First-principles data

crystal; method; result
SiOH adsorbed on Ru(10-15); rev-vdW-DF2; "net Bader charge of the adsorbate 0.31 e; Δφ on adsorption at 1.35 nm² per adsorbate 0.11 eV; upper end of the adsorbate's harmonic vibrational spectrum 3648 cm^-1"
CCHC(O)CCHC adsorbed on Mo(110); rev-vdW-DF2; "net Bader charge of the adsorbate -2.75 e; Δφ on adsorption at 1.12 nm² per adsorbate -0.05 eV; upper end of the adsorbate's harmonic vibrational spectrum 3045 cm^-1"